Computed values

Formula  Case  Method  Remark  Result
H interstitial near where SiO<sub>2</sub> meets the (1-100) face of GaN  4.6 Å into the amorphous SiO2 from interface 1, bonded to 1 O at charge +1, bonded to 1 Si at charge -1  HSE06  one site in one model  total spin magnetization in charge state 0 1 μB; IAO atomic charge of H for the defect in charge state 0 0.01 e; largest atomic Hirshfeld spin population, on H, charge state 0 0.87 μB
clean (001) facet of monoclinic WO<sub>3</sub>  reaction TiCl4 → TiCl3* + Cl* (dissociative adsorption), 1.08 nm² cell  HSE06-D3(BJ)//r²SCAN+rVV10  r2SCAN+rVV10 missed its lab check on barriers  activation energy with respect to the adsorbed reactant 0.54 eV; energy of the transition state above the separated reactants -0.54 eV; reverse barrier 0.15 eV; E<sub>a</sub>,overall (largest energy increase from any state to a later one) 0.54 eV
bare Ta(110) surface  Si atom (in H3NSi3; bonded to H, N and Si, and to 3 Ta of the surface; one of 2 alike) of reacted trisilylamine (split into H3NSi3 (on Ta) and 6 × H (on Ta)), coverage 0.81 per nm²  r²SCAN+rVV10  other products may be lower  length of the Si–H bond 1.49 Å; length of the Si–N bond 1.89 Å; Si-Si bond distance 2.50 Å; d<sub>min</sub>(Si_ads–Ta_surf) 2.61 Å; d<sub>max</sub>(Si–Ta_surf) 2.72 Å; height z (z = 0 at the top heavy atom of the adsorbate-free surface) 2.1 Å
glassy InGaZnO<sub>4</sub>  H atom (neighbours Zn at 1.70 Å (which has 4 O), Zn at 1.86 Å (4 O); nearest O at 2.69 and 2.71 Å) at an O vacancy holding one H (charge 0; as H on metal; the missing O was bonded to 1 In, 1 Ga and 2 Zn; nearest metals Zn at 2.0 Å, Zn at 2.0 Å, Ga at 2.5 Å, In at 2.6 Å and Ga at 3.3 Å)  HSE06 on r²SCAN geometries  not checked against measurements; a learned potential made the glass; this form is never the stable one in HSE06  ¹H isotropic hyperfine coupling constant 5.0 MHz; ¹H hyperfine coupling tensor principal component (smallest in magnitude) 4.0 MHz; ¹H hyperfine coupling tensor principal component (intermediate in magnitude) 4.2 MHz; strongest principal hyperfine coupling to the hydrogen-1 nucleus 6.7 MHz
A-lanthanum sesquioxide  titanium substitutional on lanthanum (Ti<sub>La</sub>), charge +2, spin 1/2, about Cs symmetry, nucleus: La with 7 O at 2.35 to 2.83 Å, 4.98 Å from the atom with the most spin, mean of 2 alike  HSE06  the isotropic part lacks core polarization  lanthanum-139 principal hyperfine constant closest to zero 1.20 MHz; intermediate-magnitude principal value of the ¹³⁹La hyperfine tensor 1.33 MHz; principal ¹³⁹La hyperfine coupling of largest magnitude 3.10 MHz
magnesium monoxide  manganese substitutional on magnesium (Mn<sub>Mg</sub>), charge +1, spin 2, about D4h symmetry, nucleus: Mn with 6 O at 1.98 to 2.17 Å, part of the defect and with the most spin  HSE06  transition-metal guests' couplings missed their lab check; the orbital term is left out, and may be large  lowest-magnitude ⁵⁵Mn principal HFCC A<sub>ii</sub> -63.3 MHz; manganese-55 hyperfine tensor eigenvalue with the second-largest absolute value -158 MHz; A(⁵⁵Mn) principal value of largest magnitude -158 MHz; contact hyperfine coupling of manganese-55 arising from core spin polarization -242 MHz
formation of SiH<sub>3</sub>* and Cl* from SiH<sub>3</sub>Cl* on the Ni/Si-terminated NiSi(111) slab with CH<sub>2</sub>CHCH<sub>2</sub> preadsorbed at a surface density of 1.7 nm⁻²  1.16 nm² cell  RPBE//rev-vdW-DF2  the clean surface was searched harder than the layer; it binds differently on the clean surface  TS energy shift, covered minus clean surface, gas-referenced -0.28 eV
clean monoclinic HfO<sub>2</sub>(001) slab  F atom (in C4F4; bonded to C; F-C 1.34 Å; one of 2 alike) of reacted hexafluorobutadiene (split into C4F4 (on Hf and O) and 2 × F (on Hf)), coverage 0.95 per nm²  HSE06 ΔSCF on r²SCAN+rVV10 geometries  not checked against measurements; the surface is metastable, as it has a lower form; other products may be lower  core-level F 1s binding-energy shift (relative to F bonded to C in gaseous C4F6, a weighted mean over 6 such atoms) -1.58 eV
clean copper (100) surface  ordered monolayer of the thiol C11H25NS (R-SH → RS* + ½ H2, R = 11-aminoundecyl), 5.26 molecules per nm², 2 per cell  r²SCAN+rVV10 on rev-vdW-DF2 geometries  not checked against measurements; without the metal adatoms that real thiolates bind  ΔE<sub>rxn</sub> per molecule (vs uncoated surface + gas, negative if favourable) -2.70 eV
β-PbF<sub>2</sub> (111) facet  top Pb atom (originally bonded to 7 F) carrying 2 HCOO (the surface has 2 F fewer), 1.35 nm² cell  r²SCAN+rVV10  -  atomic charge of Pb from Bader analysis 1.58 e; net Bader charge of all ligands -1.63 e; outward atomic displacement of Pb -0.16 Å; d<sub>min</sub>(Pb–surface) 2.35 Å; N<sub>b</sub>(Pb–surface), remaining 4
monolayer MoS<sub>2</sub> with 5.7 F per nm² added  recoil ejection of MoF6S2 from the surface, kick along the outward normal to the group MoF6S2 as a whole, which has 1 Mo-S bond to the surface and whose Mo lies 2.59 Å below the highest atom, 1.40 nm² cell at 0 K  HSE06 on r²SCAN geometries  not checked against measurements  rigid separation energy of neutral MoF<sub>6</sub>S<sub>2</sub> from the surface (no atoms relaxed) 0.40 eV
Al(CH<sub>3</sub>)<sub>3</sub>(ads) → Al(CH<sub>3</sub>)<sub>2</sub>(ads) + CH<sub>3</sub>(ads) on Al-covered Mo(321), initial Al coverage 5.4 atoms nm⁻²  1.11 nm² cell  optB88-vdW//rev-vdW-DF2  the same calculation in rev-vdW-DF2 missed its lab check on clean surfaces' barriers; the barrier may be too low, as DFT didn't follow the whole path; the clean surface's value is doubtful  TS energy shift, covered minus clean surface, gas-referenced 0.85 eV
amorphous La2Si2O7  reaction La-O + H2 → La-H + H-O of one molecule with one La-O bond, at one 2.53 Å bond picked as typical, with the attacked La bonded to 8 O, and the leaving O to 4 La at angles of 93°, 103° and 111° to the bond, before the molecule comes  r²SCAN+rVV10  a learned potential made the glass  partial charge of the attacked lanthanum from Bader analysis 2.23 e; QTAIM charge of the leaving O atom -1.33 e
pristine Rh(111)  band of the antisymmetric Mo-Cl stretch of Cl bonded to Mo and Rh (one mode per cell) at the reacting site after the step MoCl5 → MoCl4* + Cl*, 1.0 nm² cell  PBEsol  the product may have lower forms  mean length of the bonds involved in the stretch 2.359 Å
SiH(NMe2)3 adsorbed on fluorinated rutile TiO2(110), with 5.2 terminal F and 5.2 bridging F per nm²  coverage 0.87 per nm², reacted: SiC6H19N3F (with F from the surface, unbound), 1 Si-H bond opened and 1 N-H bond formed  HSE06-D3//r²SCAN+rVV10  not checked against measurements; electrons probably enter the slab's conduction band, so it's sensitive to the cell and method; depends on the slab's thickness; the surface is metastable, as it has a lower form; other products may be lower  adsorption energy of the reacted state relative to the gas-phase molecule (negative if exothermic) -2.98 eV
sapphire (aluminum(III) oxide)  gallium–vacancy complex (Ga<sub>Al</sub>–Vac<sub>O</sub>), charge -1, spin 1/2, about C1 symmetry, nucleus: O with 4 Al at 1.85 to 2.01 Å, 2.95 Å from the atom with the most spin  PBEsol on HSE06 geometries  -  isotropic part of the ¹⁷O hyperfine tensor -34.9 MHz; anisotropic ¹⁷O hyperfine coupling constant b (A∥ = a + 2b) -3.37 MHz; ¹⁷O C<sub>Q</sub> 2.31 MHz; Voronoi atomic spin population ρ 0.030 electrons
alpha-quartz silicon(IV) oxide  rhenium substitutional on silicon (Re<sub>Si</sub>), charge +2, spin 1/2, about C2 symmetry, nucleus: O with 2 Si at 1.58 to 1.63 Å, 4.08 Å from the atom with the most spin, mean of 2 alike  HSE06  -  ¹⁷O HFC principal value A<sub>ii</sub> (lowest in magnitude) -0.01 MHz; intermediate-magnitude principal value of the ¹⁷O hyperfine tensor -0.04 MHz; ¹⁷O HFC principal value A<sub>ii</sub> (greatest in magnitude) -2.17 MHz; core-polarization contribution to the ¹⁷O isotropic hyperfine coupling constant 0.43 MHz
MgZnO<sub>2</sub> (Pmc21) with 12.5% of the Zn sites occupied by Ge (2.6×10²¹ cm⁻³)  ordered alloy, periodic array of neutral dopants, at the undoped r2SCAN lattice, site symmetry m, no spin-orbit coupling  HSE06 on r²SCAN geometries  not checked against measurements; the host is distorted throughout the cell; another form is close in energy, and other methods may prefer it  calculated second-lowest gap impurity band, mean position relative to the valence band maximum 1.85 eV; calculated E − E<sub>V</sub> at the bottom of the second-lowest in-gap impurity band 1.48 eV; calculated upper band edge of the 2nd-lowest gap impurity band above the VB edge 1.95 eV; electron occupancy of the next-to-lowest impurity band in the gap 100 %; share on Ge of the second-lowest impurity band in the gap 32 %; fraction on the neighbours of Ge of the second-lowest impurity band in the gap 49 %
gallium mononitride  cadmium–silicon complex (Cd<sub>Ga</sub>–Si<sub>Ga</sub>), charge +1, spin 1/2, about C1 symmetry, nucleus: N with 3 Ga at 1.95 Å and 1 Cd at 2.27 Å, with the most spin  DD-PBE0 on HSE06 geometries  -  a<sub>iso</sub>(¹⁴N) 17.8 MHz; ¹⁴N anisotropic hyperfine constant b (A∥ = a + 2b) 25.0 MHz; ¹⁴N nuclear quadrupole coupling constant 3.30 MHz; Voronoi atomic spin population ρ 0.514 electrons
non-crystalline In–Ga–Zn oxide with [In]:[Ga]:[Zn] = 1:1:4  Zn atom (bonded to 4 O; 3.89 Å from the defect) (the lower in coupling of 2 such) at an O vacancy with one H 4.2 Å away (charge -1; as H on metal; the missing O was bonded to 1 In and 3 Zn; the metals nearest to the vacant site are Ga at 1.5 Å, In at 1.8 Å, Zn at 2.5 Å, Zn at 2.6 Å and Zn at 3.3 Å)  LAK on r²SCAN geometries  such values missed their lab check; a learned potential made the glass; metals trap two of the electrons, and in HSE06 such forms are almost never as stable as charge +1  ⁶⁷Zn quadrupole coupling C_Q (eQV_zz/h) -23.0 MHz
polar orthorhombic Pca21 phase of HfO<sub>2</sub> with sulfur on 1.56% of the anion sites  stress-free, Hf32O63S cell, lowest unconstrained path found for polarization reversal in 32 formula units  HSE06 on r²SCAN+rVV10 geometries  not checked against measurements  ferroelectric switching barrier 52.1 meV per formula unit
non-crystalline In–Ga–Zn oxide with [In]:[Ga]:[Zn] = 2:1:2  O atom (bonded to 1 Ga and 3 Zn; 3.36 Å from the defect) at an O vacancy (charge 0; the missing O was bonded to 1 In, 1 Ga and 1 Zn; nearest metals Ga at 1.6 Å, In at 1.6 Å, Zn at 2.0 Å, In at 3.3 Å and Zn at 3.4 Å)  r2SCAN  such values missed their lab check; a learned potential made the glass  ¹⁷O quadrupole coupling constant (C_Q) 3.13 MHz; electric-field-gradient (EFG) asymmetry η 0.57
the reaction CH3CH2CH2CH3* → CH3CH2CH2CH2* + H* on Al/Cu-terminated η2-CuAl(001) (axes b < c < a)  -  RPBE//rev-vdW-DF2  -  TS energy vs. gas-phase reactant 1.79 eV
non-crystalline In–Ga–Zn oxide with [In]:[Ga]:[Zn] = 1:3:2  O atom (bonded to 1 In and 3 Zn; to 1 In and 2 Zn without the defect; 2.97 Å from the defect) at interstitial H (charge -1; as a hydroxyl; nearest metals Ga at 2.4 Å, Ga at 2.7 Å, Ga at 2.7 Å, In at 2.7 Å and In at 2.8 Å)  r2SCAN  not checked against measurements; a learned potential made the glass; metals trap two of the electrons, and in HSE06 such forms are almost never as stable as charge +1; without the cell's charged background, about 0.2 eV higher per unit of positive charge; with the core hole its sign may differ  O 1s binding energy shift in the initial-state approximation, relative to the O mean in the pristine film -0.06 eV; initial-state ΔBE(O 1s) vs. the same atom without the defect -0.15 eV
(0001)-oriented β-Si<sub>3</sub>N<sub>4</sub> with 6.0 NH<sub>2</sub> and 6.0 NH surface species per nm²  band of the Mo-N stretch of N bonded to Mo and Si (mixed with the Si-N stretch of N bonded to Mo and Si; twist of NH2 bonded to two Si; one mode per cell) at the reacting site before the step N-MoF5* + NH3 → N-MoF4(NH2)* + HF (earlier: MoF6 binds at N-H and loses F as HF; one surface proton had also moved), 1.5 nm² cell  PBEsol  -  mean length of the bonds involved in the stretch 1.784 Å
GeSe with an amorphous structure  one He atom  transition-state theory on r²SCAN+rVV10  not checked against measurements; a learned potential made the glass; uncertain by an order of magnitude or more; a real film may be far more permeable  log10 permeability in mol/(m s Pa) at 25 °C (dilute-gas limit, median of 5 cells) -24.7; log10 permeability in mol/(m s Pa) at 200 °C (dilute-gas limit, median of 5 cells) -20.5; log10 permeability in mol/(m s Pa) at 400 °C (dilute-gas limit, median of 5 cells) -18.4
Al(CH3CH(CH2)CH3)2(hfac) adsorbed on Al/Cu-terminated θ-CuAl2(101)  hfac: hexafluoroacetylacetonate  RPBE//rev-vdW-DF2  the same calculation in rev-vdW-DF2 missed its lab check; the surface itself rearranges  ΔE<sub>ads</sub> (negative for stable adsorption) 0.45 eV; ΔE<sub>f</sub> (vs. Al(s), CH<sub>4</sub>(g), H<sub>2</sub>O(g), HF(g), H<sub>2</sub>(g)) 16.68 eV
SiO2 on Si(111) (model 2)  Si atom (bonded to 3 Si at 2.33 Å; 0.0 Å from the defect's centre; 1.1 Å into the Si from the interface) at a Si dangling bond (backed by three Si, a centre of the Pb family) (charge 0; spin moment 1 μB; 1.1 Å into the Si from the interface) in a stack  HSE06  one small model of the interface  Si IAO charge (ground state) -0.01 e
aqueous-phase Ga–O bond scission by HF + H<sub>3</sub>O⁺ in the Ga<sub>2</sub>O<sub>3</sub> model cluster GaF<sub>2</sub>(H<sub>2</sub>O)-OGa(OH)<sub>2</sub>(H<sub>2</sub>O)  3 further explicit waters, etchant at 1 mol/L, its parts already together, a path on which the metal first binds the new group  ωB97M-V/C-PCM//B3LYP-D4  this method missed its lab check; includes the metal's uptake of water; the metal may hold too few waters; forms with a further bridge, which can be much lower, were left out  Gibbs free energy of association of the separated reactants into the reactant complex at 25 °C -76.7 kJ/mol; Gibbs free energy of the first transition state (Ga-F bond formation and H transfer) relative to the separated reactants at 25 °C -59.1 kJ/mol; ΔG(INT1) at 25 °C relative to separated reactants (scissile bond intact, incoming non-water ligand coordinated to the metal) -93.0 kJ/mol; Gibbs free energy of the second transition state (H transfer) relative to the separated reactants at 25 °C -30.1 kJ/mol; relative Gibbs energy ΔG of INT2 (bond uncleaved, incoming non-water group bound to the metal, 25 °C, separated reactants as zero) -41.2 kJ/mol; TS3 free energy vs. free reactants (H transfer with Ga-O bond rupture, 25 °C) -33.2 kJ/mol
amorphous In-Ga-Zn oxide (In:Ga:Zn = 4:1:1)  In atom (bonded to 5 O; 2.27 Å from the defect) at an O vacancy (charge +2; the missing O was bonded to 2 In and 1 Zn; nearest metals Zn at 1.9 Å, In at 1.9 Å, In at 2.3 Å, In at 3.1 Å and In at 3.2 Å)  r2SCAN  not checked against measurements; a learned potential made the glass; without the cell's charged background, about 0.2 eV higher per unit of positive charge; with the core hole its sign may differ  In 1s binding energy shift in the initial-state approximation, relative to the In mean in the pristine film 0.05 eV; initial-state ΔBE(In 1s) vs. the same atom without the defect 0.26 eV
non-crystalline In–Ga–Zn oxide with [In]:[Ga]:[Zn] = 1:3:6  O atom (bonded to 3 Ga; to 2 Ga and 1 Zn without the defect; 1.95 Å from the defect) at an O vacancy (charge +2; the missing O was bonded to 2 Ga and 1 Zn; nearest metals Ga at 1.6 Å, Ga at 2.0 Å, Zn at 2.4 Å, Ga at 3.3 Å and Zn at 3.3 Å)  r2SCAN  not checked against measurements; a learned potential made the glass; includes a lasting rearrangement of the glass; without the cell's charged background, about 0.2 eV higher per unit of positive charge; with the core hole its sign may differ  O 1s binding energy shift in the initial-state approximation, relative to the O mean in the pristine film 0.97 eV; initial-state ΔBE(O 1s) vs. the same atom without the defect 1.04 eV
Ru(acac)2(CO)<sub>2</sub>* → Ru(acac)2(CO)* + CO* on O-modified Ru(10-15) (O coverage 5.9 nm⁻²)  1.69 nm² cell, acac: acetylacetonate  harmonic transition-state theory on r²SCAN+rVV10//rev-vdW-DF2  the same calculation in rev-vdW-DF2 missed its lab check on clean surfaces' barriers; the layer rearranges into a higher form than its reference, and a lower one may exist; the search may have missed a lower arrangement of the layer; may be too fast, as any rise to the separated fragments isn't counted  200 °C forward rate constant, log10(k/s⁻¹) 11.9; 300 °C forward rate constant, log10(k/s⁻¹) 12.1; 400 °C forward rate constant, log10(k/s⁻¹) 12.3